Compound	Space group	System	Theory	Remark	Result
F diffusion in the Σ9 symmetric tilt grain boundary of fcc Ir with (221) boundary plane and [1-10] tilt axis	-	-	GGA-PBEsol	the same calculation in r2SCAN missed its lab check	Q along [1-10] (formation + migration) 1.18 eV; Q along [11-4] (formation + migration) 3.47 eV; activation energy in the easiest direction minus the bulk value -2.09 eV; E_a,gb(min) − E_a,bulk + ΔE_seg -3.83 eV
Mo	Im-3m	randomly placed Sn atoms on Mo sites, 12.0 per 100 lattice sites	r2SCAN on PBEsol geometries	-	Fermi-level DOS per atom 0.55 states/(eV atom)
Si(OSiH3)F2-OSiH3 + H3O⁺ (aq), TS3 of acid hydrolysis of Si-O, SiO2 cluster model	-	2 further explicit waters, etchant at 1 mol/L, associative path; at this point: Si-O breaks and H transfer	B3LYP-D4/C-PCM	-	Si–O_LG distance (LG: leaving group) 2.255 Å; magnitude of the unstable-mode frequency 149 cm^-1
amorphous SiO2 with a surface F coverage of 4.1 nm⁻²	-	etch step (*O)2SiF2 + HCl(g) → (*O)SiClF2 + *OH (HCl breaking the Si-O back bond; once the site has reacted with 1 HF), 1.45 nm² slab cell, reaction at the Si with starting bonds of 1.56 and 1.57 Å to F and 1.60 and 1.60 Å to O, of which the 1.60 Å one is cleaved	transition-state theory on rev-vdW-DF2//r2SCAN+rVV10	r2SCAN+rVV10 missed its lab check on barriers; one patch of a glass that a learned potential made; one site of one small amorphous model; the surface is metastable, as it has a lower form	log10 of the forward rate per vacant site (s⁻¹) from the gas at a reactant partial pressure of 1 Torr and 25 °C -15.6; log10 of the forward rate per vacant site (s⁻¹) from the gas at a reactant partial pressure of 1 Torr and 250 °C -8.0; log10 of the forward rate per vacant site (s⁻¹) from the gas at a reactant partial pressure of 1 Torr and 600 °C -3.9; log10 of the rate constant in s⁻¹ for reaction from the adsorbed state at 25 °C -9.9; log10 of the rate constant in s⁻¹ for reaction from the adsorbed state at 250 °C -1.1
amorphous oxide with a metal composition of In:Ga:Zn = 10:1:1	-	O atom (bonded to 3 In; 2.70 Å from the defect) at an O vacancy (charge +2; the missing O was bonded to 4 In; nearest metals In at 2.3 Å, In at 2.5 Å, In at 2.5 Å, In at 3.1 Å and In at 3.6 Å)	r²SCAN	such values missed their lab check; a learned potential made the glass	nuclear quadrupole coupling constant C_Q of ¹⁷O 4.99 MHz; η (EFG) 0.13
H-terminated Si(110) (apart from the reaction site)	-	band of the bend of SiH bonded to three Si (4 modes per cell) at the reacting site after the step SiHCl3(g) → SiHCl2* + Cl* (at two bonded surface atoms (bare Ge and bare Ge)), simulation cell of 1.3 nm²	rev-vdW-DF2	the product may have lower forms	mean harmonic wavenumber weighted by IR intensity 601 cm^-1
amorphous In-Ga oxide (In:Ga = 1:1)	-	O atom (bonded to 1 In and 2 Ga; 3.22 Å from the defect) at interstitial H (charge -1; as H on metal; nearest metals In at 1.8 Å, Ga at 2.9 Å, Ga at 3.0 Å, Ga at 3.2 Å and Ga at 3.3 Å)	HSE06 on r2SCAN geometries	such values missed their lab check; a learned potential made the glass; usually not the lowest form at this charge	nuclear quadrupole coupling constant C_Q of ¹⁷O -6.12 MHz
first intermediate in the aqueous cleavage of the Si-N bond of Si(NH2)(OH)2-NH2 (a cluster model of silicon nitride) by two HF	-	3 further explicit waters, etchant at 1 mol/L, its parts already together, associative path; at this point: adduct	ωB97M-V/SMD//B3LYP-D4	-	Wiberg bond index of the Si–N bond to the leaving group 0.44; intrinsic atomic orbital (IAO) charge on the Si center 1.86 e; IAO partial charge of the leaving nitrogen atom -0.78 e; Wiberg bond index (WBI) for the new Si-F bond 0.47
ordered Hf0.5Zr0.5O2	Pc	Y-for-Zr substitution neighboring a H interstitial (Y_Zr–H_i), spin-polarized, total moment 1 μB at charge state -1 and 0 μB at charge state -2, not the lowest-energy structure but a metastable one at charge state -2	HSE	one charge is never the lowest (negative U); the host also self-traps holes; such energies were too low in their lab check	vertical optical emission energy, defect to valence band, charge -2 before capture 0.77 eV
C on Si's site near the interface of nitrided SiO2 on the polar faces of 4H-SiC	-	d = 3.2 Å into 4H-SiC, interface 1, 4H-SiC (0001) (Si face)/nitrided SiO2	TASK	one site in one model; shallow levels aren't counted	stable charge state q at E_F = E_V (4H-SiC) 1 e; q(E_F = E_C), 4H-SiC -1 e
AlN(10-10) with all Al on-top sites singly occupied by NH2 and all N on-top sites by H	-	band of the Al-N stretch of NH2 bonded to Al (mixed with the rock of NH2 bonded to Al; motion of the slab's own bonds; 5 modes per cell) at the reacting site after the step N-H* + MoO2Cl2 → N-MoO2Cl* + HCl, simulation cell of 0.9 nm²	r2SCAN+rVV10	the product may have lower forms	mean harmonic wavenumber weighted by IR intensity 745 cm^-1; harmonic freq. (deuterated, H → D) 691 cm^-1
gas-phase protolysis Ni(CH2CHCH2)Cp + (CH3)3CNH2 → Ni((CH3)3CNH)Cp + CH3CHCH2	-	-	PBE0-D3(BJ)//ωB97X-D3(BJ)	the same calculation in ωB97M-V missed its lab check on activation energies	enthalpic barrier at 298 K from infinitely separated reactants along the triplet reaction path 72.8 kJ/mol
ordered In<sub>0.25</sub>Al<sub>0.75</sub>As	P-43m, cubic	Bi replacing Al, ordered structure, atoms exchanged with the bulk elements	HSE	not checked against measurements	energy of defect formation with the Fermi level at the gap centre 2.66 eV; energetically most favorable charge state, Fermi level halfway between VBM and CBM 0.00 e; defect formation energy ΔH_D,q (q = +2, E_F = E_V) 1.29 eV; defect formation energy ΔH_D,q (q = +1, E_F = E_V) 1.73 eV; defect formation energy ΔH_D,q (q = 0, E_F = E_V) 2.66 eV
O interstitial adjacent to the Ga-terminated GaAs(001)/Al2O3 interface	-	8.1 Å into the GaAs from interface 2, the lower cation-terminated (001) face of GaAs against Al2O3, bonded to 1 As + 1 Ga at charge 0, bonded to 4 Ga at charge -2, Fermi level at the VBM of GaAs, against O2 molecules	HISS	one site in one model; not checked against measurements	formation energy, charge state 0 -0.93 eV; formation energy, charge state -1 1.77 eV; formation energy, charge state -2 2.09 eV
polar orthorhombic (Pca21) Hf0.5Zr0.5O2 with Ba on 6.25% of the cation sites and compensating vacancies on 3.12% of the O sites	-	(111) film at 0% biaxial strain, one quasi-random Hf15Zr15Ba2O62 cell, uniform polarization reversal with oxygen crossing the cation planes, through Pbcm	r2SCAN+rVV10	this method missed its lab check; real films switch at far lower fields	E_c (intrinsic, max. path slope, forward) 17.7 MV/cm; intrinsic coercive field from the maximum slope of the switching path, backward 16.1 MV/cm
one extra Y atom in 7% F fluorosilicate glass (SiOF)	-	charge state +3, averaged over the lowest-energy site in each cell	r²SCAN	this method missed its lab check; the glass is a bond-switching model	minimum interatomic distance to Y 2.28 Å
monoclinic Ga2O3	-	Co-for-Ga substitution (Co_Ga), Ga site with 6 O ligands, mean bond length 2.00 Å, net spin moment 2 μB when the charge is 0 and 3 μB when it is -1, metastable geometry at charge 0	DD-r2SCAN	a lower electronic state was found; such values missed their lab check	free-to-bound emission linewidth at 0 K (electron capture in charge state 0) 0.64 eV
MnCl2(10-14)	-	top Mn atom (originally bonded to 5 Cl) carrying 1 THF, 1.58 nm² cell	r2SCAN+rVV10	-	Bader charge on Mn 1.46 e; combined Bader charge of the ligands 0.05 e; distance the Mn atom is displaced outwards 0.29 Å; length of the shortest bond between Mn and a surface atom 2.46 Å; number of remaining Mn–surface bonds 5
Ge at the coincidence interface of Mo(110) with Si-terminated 3C-SiC(111)	-	one solute atom per 0.84 nm², matched at 6:5 surface cells, rotated by 19.5°, SiC strained by 2.3% and 0.2%	GGA-PBEsol	the same calculation in r2SCAN missed its lab check; an idealized interface, with no sites tried inside the SiC; includes a transfer of charge that parted faces wouldn't have	Rice-Wang embrittlement energy per solute atom, signed negative for embrittlers and positive for cohesion enhancers, solute ending up on the SiC fracture surface -1.04 eV
hafnon (HfSiO4)	-	Al-for-Si substitution neighboring a H interstitial (Al_Si–H_i), charge -1, spin 1/2, about C1 symmetry, nucleus: H with 4 O at 1.90 to 2.13 Å, 1 Al at 1.93 Å and 1 Si at 1.95 Å, part of the defect and with the most spin	PBEsol on HSE06 geometries	this charge is never the stable one	isotropic hyperfine constant a of the ¹H nucleus 1074 MHz; axial component b of the ¹H hyperfine tensor (with A∥ = a + 2b) -5.83 MHz; net spin within the atom's Voronoi cell 0.548 electrons
one Nb atom on free-standing monolayer 1T-TiS2 with two S vacancies, one in each face and as close as they can be	-	at the transition state for passing through	r2SCAN+rVV10	-	out-of-plane distance from the center plane of the sheet 1.26 Å; Q_B(Nb) 1.23 e; Hirshfeld spin population of Nb, N↑ − N↓ 0.77 Bohr magnetons; total magnetization 3 Bohr magnetons; shortest niobium–sulfur distance 2.37 Å; shortest niobium–titanium distance 2.62 Å
gaseous IrCp(NCMe)⁻	-	doublet, anion of: (acetonitrile)(cyclopentadienyl)iridium	ωB97X-D3(BJ)	-	internuclear separation R(Ir–N) 2.065 Å; angle at Ir between the Cp ring center and N 158 deg
reaction Rh(CH2CHCHCH2)(Cp)* + O* → Rh(cyclo[CCHCHCHCH])(CH2CHCHCH2)* + OH* on Rh(211) precovered with 7.9 O per nm²	-	A = 1.78 nm²	rev-vdW-DF2	the barrier may be too high, as the path starts above the reactants' lowest state; the surface itself rearranges; the layer rearranges into a higher form than its reference, and a lower one may exist	stretched C-H bond length in the TS geometry (bond breaking) 1.25 Å; TS H···O distance (bond formation) 1.33 Å; TS imaginary mode frequency with a frozen slab (absolute value) 977 cm^-1; net Bader charge of the adsorbate at the transition state -0.20 e; ZPE(TS) − ZPE(reactant state) -0.12 eV
polar orthorhombic (Pca2_1) ZrO2, Y on 3.12% of cation sites, Gd on 3.12% of cation sites, compensating O vacancies on 1.56% of O sites	-	stress-free boundary conditions, one quasirandom Zr30YGdO63 simulation cell, whole-cell polarization switching that swaps polar and spacer layers	DFT-LDA	the same calculation in r2SCAN+rVV10 missed its lab check; real films switch at far lower fields	E_c (intrinsic, max. path slope, forward) 8.4 MV/cm; intrinsic coercive field from the maximum slope of the switching path, backward 6.8 MV/cm
V_O near the SiO2/GaN(1-100) interface	-	within a-SiO2, 5.4 Å beyond interface 1, first shell of 2 Si	r²SCAN	one site in one model; a metastable level in HSE06; the same calculation in HSE06 missed its lab check	trap energy E_T − E_V for the +2/+1 transition, with respect to the GaN valence band 0.92 eV
amorphous oxide with a metal composition of In:Ga:Zn = 2:3:1	-	In atom (bonded to 4 O at 2.01 to 2.12 Å), quenched, defect-free, sample ID 6	r²SCAN	such values missed their lab check, which had only other elements; a learned potential made the glass	C_Q (e²qQ/h) of ¹¹⁵In 203 MHz; η (EFG) 0.52
reconstructed clean m-HfO2(001) surface, subsequently with O exchanged for 2 Br (2.8 per nm²)	-	recoil ejection of HfBr from the surface, 15.04 eV recoil of HfBr as a whole along the outward surface normal, 3 Hf-O and 1 Hf-Br bonds to the surface, Hf 2.47 Å below the highest atom, 1.06 nm² cell, 0 K, single trajectory, departing fragment = kicked atoms plus any ligands still attached, minus any atoms that broke away	r2SCAN molecular dynamics	may be off, as the trajectory didn't conserve energy well	local magnetic moment of the ejected fragment (atomic spheres) at 16.01 fs 0.00 Bohr magnetons; local magnetic moment of the ejected fragment (atomic spheres) at 32.74 fs 0.00 Bohr magnetons; local magnetic moment of the ejected fragment (atomic spheres) at 53.48 fs 0.00 Bohr magnetons; local magnetic moment of the ejected fragment (atomic spheres) at 76.13 fs 0.00 Bohr magnetons; local magnetic moment of the ejected fragment (atomic spheres) at 106.55 fs 0.00 Bohr magnetons; local magnetic moment of the ejected fragment (atomic spheres) at 145.48 fs 0.00 Bohr magnetons
ZnTe	F-43m	Ga on Zn's site, charge +1, no free-carrier scattering, 1e20 defects/cm³	PBEsol (partly with r2SCAN force constants) + T-matrix and Boltzmann transport	the same calculation in r2SCAN missed its lab check on dopants that give free carriers; the defect's scattering is probably a little low	mean defect-induced phonon scattering rate at 0.5 THz 0.019 ns⁻¹; mean defect-induced phonon scattering rate at 1 THz 0.43 ns⁻¹; mean defect-induced phonon scattering rate at 1.5 THz 7.6 ns⁻¹; mean defect-induced phonon scattering rate at 2 THz 6.2 ns⁻¹
gas-phase ligand exchange between GaH2F and BH3 to form GaH3 and BH2F	-	-	ωB97M-V//ωB97X-D3(BJ)	not checked against measurements	reaction enthalpy ΔH_r (298 K) -49.0 kJ/mol; free enthalpy of reaction Δ_rG at 100 °C and 1 bar -48.8 kJ/mol; free enthalpy of reaction Δ_rG at 200 °C and 1 bar -48.6 kJ/mol; free enthalpy of reaction Δ_rG at 300 °C and 1 bar -48.3 kJ/mol; free enthalpy of reaction Δ_rG at 400 °C and 1 bar -48.0 kJ/mol
a-Al2O3 on a-SiO2	-	Si atom (bonded to 4 O at 1.56 to 1.77 Å; 2.7 Å from the defect's centre; 1.2 Å into the amorphous SiO2 from the interface) at an O vacancy (charge +2; 2.9 Å into the amorphous SiO2 from the interface) in a stack	HSE	one small model of the interface	ground-state IAO charge of Si 1.82 e
gaseous GaCl2(iPr-amd)	-	name: dichloro(N,N'-diisopropylacetamidinato)gallium	r2SCAN-D4//ωB97X-D3(BJ)	not checked against measurements	vertical IP 8.04 eV; adiabatic ionization potential 7.73 eV; EA (adiabatic) 0.41 eV; negative-ion vertical detachment energy 2.18 eV
ordered Mg0.125Zn0.875Se	F-43m	Cl interstitial (Cl_i), ordered alloy	DD-RSH-CAM	a lower state may be missing; this method missed its lab check	max. stable charge state q 1 e; lowest stable charge state -1 e